According to r2SCAN+rVV10//rev-vdW-DF2, the reaction cyclo[CCCCHCHCH]* → CCHCHCHCC* on Rh(100) (remark: the same calculation in rev-vdW-DF2 missed its lab check) has an activation energy (Ea) relative to the adsorbed reactant state of 0.73 eV.

According to PBEsol at r2SCAN's lattice, the (Te(Sb)–Si(Sb)) defect complex in zincblende gallium antimonide (charge 0, Cs symmetry, local vibrational mode: the highest of 3) has a harmonic wavenumber for a supercell of 64 lattice sites with single-k-point sampling of 351 cm⁻¹.

At the PBEsol ΔSCF on r2SCAN+rVV10 geometries level, a Zr atom (in C6H18N3Zr; bonded to 3 N, and to 2 O of the surface) of the adsorbed product of the step Zr(NMe2)4 → Zr(NMe2)3* + NMe2* on bare wurtzite ZnO(10-10) (coverage 0.75 per nm²) (remark: not checked against measurements; the product may have lower forms; less sure for a transition metal in a compound) shows a Zr 3d5/2 chemical shift relative to Zr bonded to 4 N in gaseous Zr(N(CH3)2)4 of 1.27 eV.

At the LAK on r2SCAN geometries level, an O atom (bonded to 2 In and 2 Ga; 3.56 Å from the defect) at an O vacancy holding one H (charge -1; as H on metal; the missing O was bonded to 3 In and 1 Ga; nearest metals Ga at 1.7 Å, In at 2.0 Å, In at 2.4 Å, In at 2.7 Å and In at 2.9 Å) in amorphous In-Ga oxide (In:Ga = 1:1) (remark: such values missed their lab check; a learned potential made the glass; the structure isn't a minimum in HSE06; it may ionize in a larger cell; metals trap two of the electrons, and in HSE06 such forms are almost never as stable as charge +1; the sign means little, as η is near 1) shows an oxygen-17 quadrupolar coupling C_Q of 1.86 MHz.

At the ωB97M-V/C-PCM//B3LYP-D4 level, NH3-promoted Si–N hydrolysis of the silicon nitride model cluster Si(NHSiH3)(OH)2-NHSiH3 in water (3 added explicit waters, c(etchant) = 1 mol/L, along the associative path) (remark: this method missed its lab check) shows a relative Gibbs energy of the pre-reactive complex (25 °C, separated reactants as zero) of 26.7 kJ/mol, a first transition-state free energy with respect to infinitely separated reactants (silicon–oxygen bond formation and hydrogen transfer, 25 °C) of 62.2 kJ/mol, a Gibbs free energy of the first intermediate (adduct) relative to the separated reactants at 25 °C of 56.8 kJ/mol, a Gibbs free energy of the second transition state (H transfer) relative to the separated reactants at 25 °C of 73.4 kJ/mol, a ΔG of the second intermediate vs. separated reactants (adduct, 25 °C) of 38.4 kJ/mol and a relative Gibbs energy of the post-reaction complex (25 °C, separated reactants as zero) of -2.4 kJ/mol.

According to PBEsol (partly with r2SCAN force constants) + T-matrix and Boltzmann transport, a Br(O) center in monoclinic gallium oxide (threefold-coordinated O site with two octahedral Ga neighbors, +1 charge state, free-carrier scattering neglected, defect concentration 1 × 10²⁰ cm⁻³) (remark: the same calculation in r2SCAN missed its lab check on dopants that give free carriers; the defect's scattering is probably a little low; the longest shear waves are probably too slow) has an average defect scattering rate of 1 THz phonons from the force-constant difference alone of 0.39 ns⁻¹.

According to CCSD(T)//ωB97X-D3(BJ), the gas-phase ion-pair formation e⁻ + InMe(OSiMe3) → In(OSiMe3)⁺ + CH3⁻ + e⁻ (remark: not checked against measurements) has a thermodynamic threshold energy at 0 K of 9.02 eV.

According to r2SCAN on r2SCAN+rVV10 geometries, a C atom (in CH3O; bonded to 3 H and O) of reacted SiMe3(OMe) (split into C3H9Si (on Si and Ti) and CH3O (on Ti)) on clean C54 TiSi2(001) surface (adsorption density 0.64 nm⁻²) (remark: the thin slab distorts; the surface is metastable, as it has a lower form; other products may be lower) has a ground-state Bader charge of C of 0.54 e, a Bader charge of C with the core hole (hole charge included) of -0.54 e and an extra electrons in the adsorbate's Bader volumes with the core hole relative to the ground state (overestimate of charge transfer) of 0.46.

At the r2SCAN+rVV10 level, the reaction Si-O + H2 → Si-H + H-O of one molecule with one Si-O bond in MgSiO3 with an amorphous structure (at one 1.65 Å bond of the attacked SiO4 unit, selected for low transition-state energy, the leaving O bound to 1 Si and 2 Mg at 93° and 113° from the bond) (remark: this method missed its lab check on reaction energies; a learned potential made the glass; other bonds change too; the search is unsure in glasses with a metal) shows a product-state energy with the free molecule plus empty glass as the zero of energy (negative = more stable) of 1.09 eV.

At the RPBE level, a regular Si-Si bond near the SiO2/Si(001) interface (model 3) (1.6 Å into the Si from interface 1, total charge 0, reaction: Si-Si + H2S → Si-SH + H-Si) (remark: one path at one site in one model; an end point may not be fully relaxed; more than one step, with one saddle converged; not checked against measurements) shows a ΔE‡ (forward) of 2.02 eV.

At the r2SCAN+rVV10 on rescaled r2SCAN geometries level, a F(i) center in TiC (titanium carbide) [#225] (ground-state site, kick-out geometry with F on the C site, F neighbors: 6 Ti and 1 C, matrix C shifted off-lattice, F source: HF, by-product: H2) (remark: not checked against measurements) shows a solution energy without ZPE correction of 1.92 eV and a dissolution energy with r2SCAN zero-point correction of 1.86 eV.

At the r2SCAN molecular dynamics level, the recoil ejection of F from the surface of m-ZrO2(-111) fluorinated to 18.0 F atoms/nm² (F knocked outward at 0° to the surface normal, starting 0.86 Å below the highest atom, 2 F-Zr bonds to the substrate, 1.33 nm² supercell at 0 K) (remark: not checked against measurements; from the kinematics of one elastic head-on hit from behind, so not a sputtering threshold) shows a binary-collision lower limit on the He ion energy needed for the threshold recoil of 13.4 eV, a binary-collision lower limit on the Ne ion energy needed for the threshold recoil of 7.73 eV, a binary-collision lower limit on the Ar ion energy needed for the threshold recoil of 8.84 eV, a binary-collision lower limit on the Kr ion energy needed for the threshold recoil of 12.8 eV, a binary-collision lower limit on the Xe ion energy needed for the threshold recoil of 17.5 eV and a critical electron-beam energy for recoil ejection of 63.0 keV.